Task: estimate the LAK on r2SCAN geometries result for an O atom (bonded to 1 In, 1 Ga and 2 Zn; 3.10 Å from the defect) at an O vacancy holding two H (charge 0; as two H on metals; the missing O was bonded to 3 In and 1 Ga; nearest metals Ga at 1.9 Å, In at 2.3 Å, In at 2.3 Å, In at 2.4 Å and In at 3.5 Å) in non-crystalline In–Ga–Zn oxide with [In]:[Ga]:[Zn] = 5:1:3 (remark: such values missed their lab check; a learned potential made the glass).
Answer: ¹⁷O quadrupolar coupling constant C_Q 2.45 MHz

Q: What does HSE06 on r2SCAN geometries give for an O atom (bonded to 3 In and 1 Zn; 3.13 Å from the defect) at an O vacancy (charge 0; the missing O was bonded to 2 In and 2 Zn; nearest metals Zn at 1.5 Å, Zn at 1.9 Å, In at 1.9 Å, In at 2.4 Å and Ga at 3.5 Å) in a-InGaZnO4 cooled at a rate of 270 × 10¹² K/s (remark: such values missed their lab check; a learned potential made the glass)?
A: The ¹⁷O quadrupolar coupling constant C_Q is -2.59 MHz.

Q: What does LAK on r2SCAN geometries give for an O atom (bonded to 2 Ga at 1.79 Å) in amorphous-phase Ga2O3 (defect-free, melt-quenched sample 2) (remark: such values missed their lab check; a learned potential made the glass; the sign means little, as η is near 1)?
A: The ¹⁷O quadrupolar coupling constant C_Q is 4.39 MHz.

Q: What does r2SCAN meta-GGA give for an O atom (bonded to 2 In and 1 Zn at 1.97 to 2.21 Å) in a-In-Zn-O (cation ratio In:Zn = 2:1) (defect-free, melt-quenched sample 2) (remark: such values missed their lab check; a learned potential made the glass)?
A: The ¹⁷O quadrupolar coupling constant C_Q is 2.43 MHz and the η (EFG) is 0.83.